DFT results

C2H2F3NO (P2_12_12_1, no. 19) by r2SCAN+rVV10 -> distance to the next valence band 0.00 eV
scheelite-type NaReO4 by DFT (r2SCAN) -> distance to the next valence band 0.00 eV
C8H7NO4S (P-1, no. 2) by r2SCAN+rVV10 -> distance to the next valence band 0.22 eV
AgInGeS3 (Cmcm, no. 63) by DFT (r2SCAN) -> distance to the next valence band 0.15 eV
Ba9Nb2(N3)N9 (P-1, no. 2) by DFT (r2SCAN) -> distance to the next valence band 0.00 eV
Na3In3SnS8 (R-3m) by DFT (r2SCAN) -> distance to the next valence band 0.00 eV
AlPSe4 (C2/c, no. 15) by r2SCAN+rVV10 -> distance to the next valence band 0.00 eV
SrCu2SiS4 (I222, no. 23) by DFT (r2SCAN) -> distance to the next valence band 1.37 eV
C38H30S2 (P-1, no. 2) by r2SCAN+rVV10 -> distance to the next valence band 0.34 eV
Rb3KAu2Bi2 (Pm, no. 6) by r2SCAN+rVV10 -> distance to the next valence band 0.39 eV
K2Be2Si6O15 (Cmc2_1, no. 36) by DFT (r2SCAN) -> distance to the next valence band 0.00 eV
Li3Y3ZrSe8 (R-3m) by DFT (r2SCAN) -> distance to the next valence band 0.00 eV
CH8N3O4PS (C2/c, no. 15) by r2SCAN+rVV10 -> distance to the next valence band 0.00 eV
C9H14F5PSe (P-1, no. 2) by r2SCAN+rVV10 -> distance to the next valence band 0.04 eV
Cs2Au2ZrTe4 (C222, no. 21) by r2SCAN+rVV10 -> distance to the next valence band 0.19 eV
BaYScO4 (Pnma, no. 62) by DFT (r2SCAN) -> distance to the next valence band 0.00 eV
SrZnOSe (P6_3mc, no. 186) by DFT (r2SCAN) -> distance to the next valence band 0.00 eV
RaZnOS (Cmcm, no. 63) by DFT (r2SCAN) -> distance to the next valence band 0.28 eV
PbCPH6Cl3 (Pm, no. 6) by r2SCAN+rVV10 -> distance to the next valence band 1.47 eV
Tm2H2BrCl3 (P3m1) by r2SCAN+rVV10 -> distance to the next valence band 0.30 eV
C2H2ClN3 (Pca2_1, no. 29) by r2SCAN+rVV10 -> distance to the next valence band 0.00 eV
La3ScO6 (Cmc21) by DFT (r2SCAN) -> distance to the next valence band 0.00 eV
BaTe4O9 (C2/c, no. 15) by DFT (r2SCAN) -> distance to the next valence band 0.00 eV
Sr2CdBiAs (Cmc2_1, no. 36) by r2SCAN+rVV10 -> distance to the next valence band 0.06 eV
NaLa2BiO6 (P2_1/c, no. 14) by DFT (r2SCAN) -> distance to the next valence band 0.00 eV
CsInBrCl (R3m, no. 160) by r2SCAN+rVV10 -> distance to the next valence band 1.50 eV
C10H6BrNO2 (P-1, no. 2) by r2SCAN+rVV10 -> distance to the next valence band 0.23 eV
C5H8N4O (P2_1/c, no. 14) by r2SCAN+rVV10 -> distance to the next valence band 0.00 eV
C2H6N2S (P-1, no. 2) by r2SCAN+rVV10 -> distance to the next valence band 0.02 eV
K4UO5 (P-1, no. 2) by DFT (r2SCAN) -> distance to the next valence band 0.00 eV
SrCaCdBi2 (Cmc2_1, no. 36) by r2SCAN+rVV10 -> distance to the next valence band 0.22 eV
CsRb2ZnCl5 (I4/mcm) by r2SCAN+rVV10 -> distance to the next valence band 0.02 eV